SevenNet-l3i5+D3(BJ) (machine-learned potential) gives BiRhI6 (space group C2, No. 5) (ε_[100] = -0.75%, uniaxial) an elastic strain energy of 0.151 meV atom⁻¹ and a σ (uniaxial, tension positive) of -0.173 GPa. PBEsol predicts that LiAgGa2Te4 (space group I-4) (+1.2% uniaxial strain along [110]) has an elastic strain energy of 0.525 meV atom⁻¹ and a σ (uniaxial, tension positive) of 0.473 GPa. r²SCAN gives Ga9NAs8 (space group P31m, No. 157) ((10-10)-plane biaxial strain: +1.6%) an elastic strain energy of 5.443 meV atom⁻¹ and a direction-averaged in-plane stress σ_ip (positive for tension) of 2.582 GPa. r²SCAN predicts that Be2Zn3Se4Te (space group R3m, No. 160) ((11-20)-plane biaxial strain: -2%) has an elastic strain energy of 7.460 meV atom⁻¹ and a direction-averaged in-plane stress σ_ip (positive for tension) of -2.806 GPa.